free-standing (011) slab of polar orthorhombic (Pca21) HfO₂ with 7 cation layers, polar along c, both faces bare
functional: r²SCAN+rVV10
remark: not checked against measurements; it may have no barrier to the lower form; only metastable; the k-mesh can miss a band edge
ionization potential of the positively poled surface: 4.23 eV
ionisation potential at the negatively polarised face: 6.30 eV
electron affinity of the positive polar surface: 1.73 eV
electron affinity of the negative polar surface: 3.80 eV
calculated energy band gap (counting any surface states): 2.50 eV